Computed values

1. Ba$_{4}$Cu$_{2}$O$_{7}$ [P2$_{1}$/c, No. 14]: r2SCAN specific heat capacity at constant volume c$_{V}$ (T = 298 K) 0.352 J g⁻¹ K⁻¹
2. La3YO6 [Ia-3]: r2SCAN specific heat capacity at constant volume c$_{V}$ (T = 298 K) 0.354 J g⁻¹ K⁻¹
3. Cu3Mo2O8(OH)2 [P-1]: r2SCAN specific heat capacity at constant volume c$_{V}$ (T = 298 K) 0.543 J g⁻¹ K⁻¹
4. NO$_{3}$Br [P2$_{1}$2$_{1}$2$_{1}$, No. 19]: r²SCAN+rVV10 specific heat capacity at constant volume c$_{V}$ (T = 298 K) 0.582 J g⁻¹ K⁻¹
5. K$_{3}$Tm(PO$_{4}$)$_{2}$ [P2$_{1}$/m, No. 11]: r2SCAN specific heat capacity at constant volume c$_{V}$ (T = 298 K) 0.528 J g⁻¹ K⁻¹
6. CuMg$_{30}$AlO$_{32}$ [P4/mmm, No. 123]: r2SCAN specific heat capacity at constant volume c$_{V}$ (T = 298 K) 0.883 J g⁻¹ K⁻¹
7. Ba$_{3}$SbBO$_{3}$ [P6$_{3}$/mmc, No. 194]: r²SCAN+rVV10 specific heat capacity at constant volume c$_{V}$ (T = 298 K) 0.270 J g⁻¹ K⁻¹
8. CuMgP4O12 [C2/c]: r2SCAN specific heat capacity at constant volume c$_{V}$ (T = 298 K) 0.699 J g⁻¹ K⁻¹